We ran r²SCAN on Cl at the Σ5 (210)[001] symmetric tilt grain boundary in fcc Au (one solute atom per 0.76 nm²) (remark: not checked against measurements) and found that its free-surface segregation energy from a substitutional site in bulk Au (negative if bound) (solute at its most stable site on either fracture surface) is -2.54 eV.